Computed values

formula & space group & case & method & remark & result \\
\hline
BaZnBe₂(BO₃)₂F₂ & No. 147 & - & r2SCAN & - & dω/dP of the highest-frequency phonon 4.5 cm-1/GPa; −d ln ω_max/d ln V 0.32; minimum of −∂ln ωi/∂ln V over modes with ωi ≥ 50 cm-1 -0.09; elastic bulk modulus 90 GPa \\
Ta₃SBr₇ & No. 8 & - & r²SCAN+rVV10 and r²SCAN & signs depend on the cell's orientation & piezoelectric modulus d31 0.8 pC/N; piezoelectric modulus d32 0.7 pC/N; piezoelectric modulus d33 -6.1 pC/N; piezoelectric modulus d35 -0.8 pC/N \\
ZnNi₂F₆ & No. 136 & - & r²SCAN+U & - & volume per atom 11.3 A^3/atom \\
Cu₂SnO₃ & No. 44 & electrons as charge carriers & r²SCAN + SOC & The undoped crystal's own electrons and holes change the coefficient by 10 μV/K or more up to 10²¹ per cm³ at 300 K, up to 10²¹ at 600 K and up to 10²¹ at 900 K, and the second set's often at heavier doping and lower temperature too. Those values hang on the overlap, and on giving electrons and holes the same relaxation time. r2SCAN can close a real gap. HSE06 gives these bands no gap & thermoelectric power at 900 K and a carrier density of 1e+18 cm⁻³ -26 μV K⁻¹; thermoelectric power at 900 K and a carrier density of 1e+19 cm⁻³ -26 μV K⁻¹; thermoelectric power at 900 K and a carrier density of 1e+20 cm⁻³ -31 μV K⁻¹; thermoelectric power at 900 K and a carrier density of 1e+21 cm⁻³ -65 μV K⁻¹ \\